| compound | symmetry | method | V/N [Å³ per atom] |
|---|---|---|---|
| Cd2Zn6SeS5Te2 | Cmm2 | GGA-PBE | 24.2 |